According to GGA-PBEsol, the (110) surface of Ti2NbN3 (I4/mmm) (6.4 Å film) has an electron work function of 3.0 eV.
According to GGA-PBEsol, a (010)-oriented NiCoGeSi surface (Pmc21) (11.6 Å film) has an electron work function of 4.4 eV.